When a sheet of Hf3ZrS4Te4 in Pm (1 layer) is calculated with r2SCAN+D3(BJ), the cleavage energy is 0.32 J/m2.

We ran DD-RSH-CAM on In replacing Mg in rhombohedral MgPtO3 in #161 (on 1 of 8 sublattice sites) and found that its calculated widest gap near the Fermi level is 2.563 eV and its calculated gap between filled and empty levels is 0.000 eV.

When the (110) surface of NbAu4 in I4/m (13.5 Å film) is calculated with vdW-DF-C09, the work function is 4.88 eV.

When the (001) surface of Hf3Cr2N5 in I4/mmm (10.9 Å film) is calculated with r2SCAN, the mean distance to the nearest neighbour is 2.116 Å, the distance between the film's outermost nuclei is 8.721 Å and the shortest distance between two atoms is 2.025 Å.